Calculated properties

formula & symmetry & theory & result \\
\hline
La$_3$As$_2$P & Immm & r²SCAN+rVV10 & elastic constant (C44) 33.8 GPa; elastic constant (C55) 71.9 GPa; elastic constant (C66) 33.9 GPa \\
Li$_2$PrIrH$_8$ & P$\bar{3}$m1 & DFT (r2SCAN) & electron mass (in the ab plane) 0.71 m_e; electron mass (along c) 0.50 m_e \\